WC gives CdMgS2 (I-42d) a calculated band gap of 2.17 eV.

RS-DDH predicts that C9H5N (No. 2) (at a pressure of 1.5 GPa) has a calculated band gap of 4.86 eV.

hybrid DFT (HSE06) gives Bi9Cd4Sr9 (No. 55) (biaxially strained by +1% in the (010) plane) a calculated band gap of 0.00 eV.

AM05 gives Al6Ag2NiPt (No. 38) a calculated band gap of 0.00 eV.

HSE06+D3 predicts that C4H6N6O3 (No. 15) (at a pressure of 2 GPa) has a calculated band gap of 3.50 eV.

PBEsol+DMFT predicts that SnV4CGe4 (I-4m2) (on the lattice of SnSi4CGe4) has a calculated band gap of 0.00 eV.

hybrid DFT (HSE06) gives AlTeS (No. 14) (applied [010]–[001] shear of +3%) a calculated band gap of 0.00 eV.

optPBE-vdW predicts that NiPdMo2Si2 (No. 216) has a calculated band gap of 0.00 eV.

hybrid DFT (HSE06) gives Cs3H2F (No. 69) a calculated band gap of 3.65 eV.

DFT-PBEsol predicts that BiIrSe (No. 198) (uniaxial strain ∥ [111]: +1.6%, transverse dimensions constant) has a calculated band gap of 0.46 eV.

hybrid DFT (HSE06) gives SnZrHf4N8 (No. 38) (under uniaxial strain of +2.4% in the [010] direction) a calculated band gap of 1.09 eV.

r2SCAN+D3(BJ) predicts that Re2Mo2S5TeSe2 (No. 6) (under uniaxial strain of +1% in the [100] direction) has a calculated band gap of 0.00 eV.

hybrid DFT (HSE06) gives ordered Zr0.75Ti0.25O2 (No. 215) (biaxially strained by -2.4% in the (001) plane) a calculated band gap of 5.20 eV.

MVS predicts that NbKS2 (No. 187) has a calculated band gap of 1.03 eV.

DFT (LDA) predicts that HfBa2GeO6 (No. 123) has a calculated band gap of 1.51 eV.

HSE06+D3(BJ) predicts that ordered Zr0.25Ti0.75Te2 (No. 166) has a calculated band gap of 0.00 eV.

DFT-PBEsol gives Zr2Si2CGe3 (No. 35) a calculated band gap of 0.00 eV.

r2SCANh predicts that Li2C2N2SeS (P1) (P1 order with 56% unlike pairs) has a calculated band gap of 5.27 eV.

rVV10 gives ordered Ga0.875Al0.125S (No. 156) (biaxially strained by +2% in the (0001) plane) a calculated band gap of 0.77 eV.

SG4 gives Cu3Sb (P63/mmc) a calculated band gap of 0.00 eV.

hybrid DFT (HSE06) predicts that CrLaS3 (No. 148) has a calculated band gap of 1.41 eV.

DFT-PBEsol predicts that CoRhMnGe (No. 216) (under uniaxial strain of +2% in the [111] direction) has a calculated band gap of 0.00 eV.

hybrid DFT (HSE06) predicts that AgAl3 (P63/mmc) has a calculated band gap of 0.00 eV.

hybrid DFT (HSE06) predicts that Sn3InAu10Co2 (No. 8) (non-spin-polarized) (remark: doubtful: it relaxed to a cell whose proportions differ from the given one's by over 8%) has a calculated band gap of 0.00 eV.

hybrid DFT (HSE06) gives Pb2CSn (No. 40) a calculated band gap of 0.00 eV.

DFT (LDA) predicts that Sn3NbS5Se3 (No. 8) has a calculated band gap of 0.00 eV.

hybrid DFT (HSE06) predicts that Ba2RuFeO6 (P4/mmm) (P4/mmm order with 33% unlike pairs) has a calculated band gap of 0.00 eV.

TM gives AuSrAs (No. 187) (biaxially strained by -2.4% in the (0001) plane) a calculated band gap of 0.00 eV.

DFT-PBEsol gives B2Al2NP3 (No. 156) (under uniaxial strain of -0.5% in the [11-20] direction) a calculated band gap of 0.00 eV.

evGW0@r2SCAN gives NbCsRb2O4 (No. 121) a calculated band gap of 5.47 eV.

evGW@r2SCAN predicts that nitronium nitrate (N2O5) (P63/mmc) has a calculated band gap of 7.26 eV.

hybrid DFT (HSE06) gives Ni5Au (P4/mmm) a calculated band gap of 0.00 eV.